Calculated properties

* amorphous InGaZnO4 of low density (5.53 g/cm³), O atom (bonded to 2 Ga and 1 Zn at 1.83 to 1.94 Å), defect-free, quenched sample 1: r2SCAN with semicore states (remark: such values missed their lab check; a learned potential made the glass) quadrupole coupling C_Q of ¹⁷O 5.01 MHz